r2SCAN+D4 predicts that B1 Te3 W1 (P-3m1) has a magnetic moment of 0.00 μB per atom.
HSE06 gives Lu1 Mo1 S24 Sc22 Se24 (P1) a computed band gap of 1.79 eV.
r2SCAN gives the (110) Al1 Mg1 Pd2 surface (Fm-3m) a work function of 4.39 eV.
r2SCAN gives Al7 Co2 Mn2 (C2/m) an energy of the cheapest swap of two unlike atoms of 0.05 eV.
r2SCAN+rVV10 predicts that Al4 Cr3 Te10 (R3m) has a density of 5.18 g/cm³, an energy above competing phases of 43 meV/atom, a cohesive energy of 3.47 eV/atom and a states at Fermi level of 0.21 per eV per atom.
r2SCAN predicts that HP1-SiS2 (P21/c) has an electron mass in the lightest direction of 0.50 mₑ, an electron mass in the heaviest direction of 1.32 mₑ, an electrons' distance to the next band at their edge of 0.87 eV, an electrons' least distance to the next band, among the states near their edge of 0.69 eV, a distance from the electrons' edge to the other spin's of 0.00 eV and a hole mass in the lightest direction of 1.62 mₑ.
r2SCAN predicts that In1 Lu3 O6 (Ia-3) has a computed band gap of 2.74 eV.
r2SCAN gives YZr2N3 (P4/nmm) a volume of 12.8 Å³ per atom.
the study of doping limits (r2SCAN, against HSE06's band edges) gives orthorhombic sodium tantalum oxide (Pnma) a n-type doping limit below the conduction-band bottom of -0.64 eV.
r2SCAN gives the (101) Al1 Cd15 P1 Te31 Zn16 surface (P1) a surface energy of 0.28 J/m².
rev-vdW-DF2 gives half-Heusler ZrNiGe (F-43m) a magnetic moment of 0.00 μB per atom.
r2SCAN+rVV10 gives a neutral tellurium vacancy in Cu1 Ta1 Te4 Zn1 (I222) (Te-rich) a formation energy of 2.97 eV.
r2SCAN predicts that Mn3Al2B (P4132) has a largest atomic moment of 2.58 μB, a magnetisation of 1.25 T, a size of the spin polarisation at Fermi level of 10 % and a lead of parallel spins over the best other order of 6 meV per magnetic atom.
r2SCAN+D3 predicts that Hf1 Te1 (P4/nmm) has a magnetic moment of 0.00 μB per atom.
r2SCAN+rVV10 predicts that LiZn2InSeS3 (Pmn21) has a formation energy of -1.01 eV per atom.
r2SCAN gives Ca2 Li1 S4 Y1 (Cmmm) a computed band gap of 2.64 eV.